crystal, space group, system, method, result
PtNiGe2Si2, R-3m, +1.2% uniaxial strain parallel to [0001], r²SCAN+SOC, density of states within about 0.2 eV of the Fermi level 0.319 states/eV per atom
LaAlSn2, P-3m1, lattice parameters set to LaAlGe2 values, r2SCAN, density of states within about 0.2 eV of the Fermi level 0.422 states/eV per atom
LaPtAsO, P4/nmm, -, HISS+SOC, density of states within about 0.2 eV of the Fermi level 0.266 states/eV per atom
Cu4Si, Im-3m, -, PBEsol, density of states within about 0.2 eV of the Fermi level 0.260 states/eV per atom; shear modulus (Hill average) 41.55 GPa; Young's modulus (Hill average) 110.8 GPa; elastic constant C11 140.5 GPa; elastic constant C12 96.61 GPa; elastic constant C44 63.64 GPa
Zr2MoCu, P4/mmm, lattice parameters set to Zr2MoAu values, r2SCAN, density of states within about 0.2 eV of the Fermi level 0.933 states/eV per atom; mean Fermi velocity 3.665 10⁵ m/s
VCu3, Pm-3m, lattice parameters set to VIr3 values, OFR2, density of states within about 0.2 eV of the Fermi level 0.612 states/eV per atom; mean Fermi velocity 3.809 10⁵ m/s; spin polarisation near the Fermi level 1.01 %; largest spin moment on one atom 2.286 μB
Zr2Nb2VN5, P3m1, -, rSCAN, density of states within about 0.2 eV of the Fermi level 0.352 states/eV per atom
GeSn6C, P3m1, +2.4% biaxial strain parallel to (0001), HSE06, "density of states within about 0.2 eV of the Fermi level 0.198 states/eV per atom; energy relative to the unstrained cell 10.01 meV/atom; mean in-plane stress, positive in tension 2.308 GPa"
IrAu2, I4/mmm, -, HSE06, density of states within about 0.2 eV of the Fermi level 0.411 states/eV per atom; spin polarisation near the Fermi level -26.98 %; largest spin moment on one atom 1.181 μB
W3Ta, Pm-3n, -, OFR2, density of states within about 0.2 eV of the Fermi level 0.723 states/eV per atom
NbWS2Te2, P3m1, -, r²SCAN+rVV10, density of states within about 0.2 eV of the Fermi level 0.601 states/eV per atom
Ni2InAuSn2, P-4m2, -, PBEsol, density of states within about 0.2 eV of the Fermi level 0.477 states/eV per atom